PBEsol+DMFT at 600 K run on Ca3Fe3O8 [Cm], double counting: following, kelvin: 600 finished: proportion of states on the magnetic ions at that gap's poorer edge = 11 %
PBEsol+DMFT at 600 K run on Cl6K2LiMo [R3], double counting: following, kelvin: 600 finished: proportion of states on the magnetic ions at that gap's poorer edge = 78 %
PBEsol+DMFT at 600 K run on AgCoKTe2 [Cccm], double counting: following, kelvin: 600 finished: proportion of states on the magnetic ions at that gap's poorer edge = 49 %
PBEsol+DMFT at 600 K run on MnNbBr6 [R3], double counting: following, kelvin: 600 finished: proportion of states on the magnetic ions at that gap's poorer edge = 0.0 %
PBEsol+DMFT at 600 K run on α-sodium ferrite, double counting: following, kelvin: 600 finished: proportion of states on the magnetic ions at that gap's poorer edge = 49 %
PBEsol+DMFT at 600 K run on MnS4Y2 [Cmc21], double counting: following, kelvin: 600 finished: proportion of states on the magnetic ions at that gap's poorer edge = 3 %
PBEsol+DMFT at 600 K run on CoCuKS2 [I-4m2], kelvin: 600 finished: proportion of states on the magnetic ions at that gap's poorer edge = 46 %
PBEsol+DMFT at 600 K run on Sr4Fe3HfO12 [R-3], double counting: following, kelvin: 600 finished: proportion of states on the magnetic ions at that gap's poorer edge = 44 %
PBEsol+DMFT at 600 K run on LiP2S6Ti [C2], double counting: following, kelvin: 600 finished: proportion of states on the magnetic ions at that gap's poorer edge = 78 %
PBEsol+DMFT at 600 K run on CrFeO4Zn [Imma] finished: proportion of states on the magnetic ions at that gap's poorer edge = 13 %
PBEsol+DMFT at 600 K run on Ca2Fe3O7 [P-1], double counting: following, kelvin: 600 finished: proportion of states on the magnetic ions at that gap's poorer edge = 27 %
PBEsol+DMFT at 600 K run on MgCrO3 [P-1], double counting: following, kelvin: 600 finished: proportion of states on the magnetic ions at that gap's poorer edge = 0.0 %
PBEsol+DMFT at 600 K run on SrLaMnO4 [I4mm], double counting: following, kelvin: 600 finished: proportion of states on the magnetic ions at that gap's poorer edge = 59 %
PBEsol+DMFT at 600 K run on AgCl3V [P63/mmc], double counting: following, kelvin: 600 finished: proportion of states on the magnetic ions at that gap's poorer edge = 2 %
PBEsol+DMFT at 600 K run on As2MgMn2O2Sr2 [I4/mmm], double counting: following, kelvin: 600 finished: proportion of states on the magnetic ions at that gap's poorer edge = 40 %
PBEsol+DMFT at 600 K run on La2O3Se2V2 [I4/mmm], double counting: following, kelvin: 600 finished: proportion of states on the magnetic ions at that gap's poorer edge = 76 %